First-principles data

Within SevenNet-l3i5 (machine-learned potential), a neutral vacancy on the tellurium sublattice (VTe) (next to 3 Mo) in ordered W₀.₅Mo₀.₅SeTe in No. 156 (24-atom cell, μi = μi(pure element)) (remark: doubtful: it includes the strain energy of another functional's geometry) is found to have an E_form of 1.67 eV.
Within PET-OMat-S (machine-learned potential), neutral scandium on the gallium site (ScGa) in scandium gallium aluminum nitride ScGa₂Al₃N₆ in No. 12 (36-atom cell, μi = μi(pure element)) is found to have an E_form of -3.56 eV.
Within PET-OMAD-S (machine-learned potential), a neutral vacancy on the mercury sublattice (VHg) in magnesium cadmium mercury telluride MgCdHgTe₃ in No. 44 (30-atom cell, μi = μi(pure element)) is found to have an E_form of 1.69 eV.
A neutral vacancy on the fluorine sublattice (VF) (site 2 of 4) in aluminum fluoride AlF₃ in No. 63 (24-atom simulation cell, F-rich chemical potentials) was studied in PBE+D3(BJ) (remark: doubtful: it includes the strain energy of another functional's geometry), where its E_form equals 6.84 eV.
Within DFT (LDA), a neutral vacancy on the sulfur sublattice (VS) in copper sulfide CuS₂ in No. 205 (24-atom simulation cell, S-rich chemical potentials) (remark: doubtful: it includes the strain energy of another functional's geometry) is found to have an E_form of 1.72 eV.
A neutral vacancy on the oxygen sublattice (VO) (site 1 of 3) in Ge1 O6 Si2 in No. 5 (36-atom cell, μi = μi(pure element)) was studied in MACE-MPA-0 (machine-learned potential), where its E_form equals 4.72 eV.
A neutral Ga vacancy in InGaN2 in R3m (28-atom cell, from the pure elements) was studied in DFT (LDA) (remark: doubtful: it includes the strain energy of another functional's geometry), where its E_form equals 7.32 eV.
A neutral Ta vacancy in TaWS4 in P-6m2 (24-atom cell, from the pure elements) was studied in PET-OMat-S (machine-learned potential) (remark: doubtful: it includes the strain energy of another functional's geometry), where its E_form equals 5.50 eV.
A neutral Bi vacancy in Al2SbBi in P-4m2 (32-atom cell, from the pure elements) was studied in RPBE (remark: doubtful: it includes the strain energy of another functional's geometry), where its E_form equals 1.12 eV.
A neutral vacancy on the oxygen sublattice (VO) (site 3 of 3) in barium yttrium copper oxide Ba₂YCu₃O₈ in No. 123 (28-atom cell, μi = μi(pure element)) was studied in DFT (PBE), where its E_form equals -0.20 eV.
A neutral Fe interstitial in Fe in Fm-3m (27-atom cell, from the pure elements) was studied in MACE-MPA-0 (machine-learned potential), where its E_form equals 4.13 eV.
Within PET-OMat-S (machine-learned potential), neutral carbon in an interstitial position (Cᵢ) in Mo-Al-Pt compound Mo₆AlPt in No. 200 (32-atom cell, μi = μi(pure element)) is found to have an E_form of 2.22 eV.
A neutral vacancy on the antimony sublattice (VSb) in ordered AlP₀.₂₅As₀.₅Sb₀.₂₅ in No. 25 (32-atom cell, μi = μi(pure element)) was studied in DFT (LDA) (remark: doubtful: it includes the strain energy of another functional's geometry), where its E_form equals 3.33 eV.
Within MACE-MPA-0+D3(BJ) (machine-learned potential), a neutral vacancy on the oxygen sublattice (VO) (site 2 of 2) in magnesium aluminum niobium oxide Mg₂AlNbO₆ in No. 146 (40-atom cell, μi = μi(pure element)) is found to have an E_form of 5.57 eV.
Neutral selenium on the nickel site (SeNi) in rhombohedral NiSe (30-atom simulation cell, Se-rich chemical potentials) was studied in DFT (PBEsol), where its E_form equals 1.77 eV.
A neutral vacancy on the nickel sublattice (VNi) in K-Ni-In compound KNi₂In₉ in No. 191 (24-atom cell, μi = μi(pure element)) was studied in DFT (LDA), where its E_form equals 0.58 eV.
Within DFT (PBE), a neutral vacancy on the germanium sublattice (VGe) in ordered Si₀.₅Ge₀.₂₅Sn₀.₂₅ in No. 25 (32-atom cell, μi = μi(pure element)) (remark: doubtful: it includes the strain energy of another functional's geometry) is found to have an E_form of 1.70 eV.
Within DFT (PBE), neutral boron in an interstitial position (Bᵢ) in zirconium niobium carbide ZrNb₃C₄ in No. 166 (32-atom cell, μi = μi(pure element)) is found to have an E_form of 3.14 eV.
Within DFT (PBEsol), a neutral vacancy on the antimony sublattice (VSb) (site 2 of 3) in a sheet of Bi1 Sb3 Se1 Te5 (20-atom cell, μi = μi(pure element)) (remark: doubtful) is found to have an E_form of 1.68 eV.
Neutral tantalum on the vanadium site (Ta_V) in tantalum vanadium carbide Ta₂VC₃ in No. 164 (24-atom cell, μi = μi(pure element)) was studied in DFT (PBE), where its E_form equals -0.29 eV.
Within DFT (PBEsol), a neutral vacancy on the potassium sublattice (VK) (14-fold site) in potassium gold antimonide K₃Au₃Sb₂ in No. 166 (32-atom cell, μi = μi(pure element)) (remark: doubtful) is found to have an E_form of 1.80 eV.
Within MACE-MPA-0 (machine-learned potential), a neutral vacancy on the sulfur sublattice (VS) in cubic spinel ZnIn₂S₄ (28-atom cell, μi = μi(pure element)) is found to have an E_form of 2.31 eV.
A neutral vacancy on the iron sublattice (VFe) in Ni-Fe compound NiFe in No. 166 (32-atom simulation cell, Fe-rich chemical potentials) was studied in PET-OMat-S (machine-learned potential), where its E_form equals 1.56 eV.
A neutral silver vacancy (VAg) in Ag (27-atom cell, μi = μi(pure element)) was studied in DFT (PBE), where its E_form equals 0.88 eV. As measured, Ag (Fm-3m) has a vacancy formation energy of 1.1 eV (average of experimental values).